HfVTe4 (P-3m1), 1 + 1 superlattice; LDA; elastic constant C12: 26.49 GPa; elastic constant C13: 26.38 GPa; elastic constant C33: 67.79 GPa; elastic constant C44: 27.40 GPa; isotropic Poisson ratio (VRH): 0.254